Simulation summary

We ran rev-vdW-DF2 on a 2D form of MoReS4 (Pc, #7) (1L) and found that its energy of cleavage is 0.4 J/m^2. We ran rVV10 on a sheet of Zr2WTiTe8 (C2/m) (2 layers) and found that its energy of cleavage is 0.5 J/m^2. We ran r2SCAN+D3(BJ) on a 2D form of Nb2Sn3S6Se4 (Cm, #8) (1L) and found that its energy of cleavage is 0.3 J/m^2. When a sheet of BiAsSe3 (R3m) (2 layers) is calculated with optB88-vdW, the energy of cleavage is 0.4 J/m^2.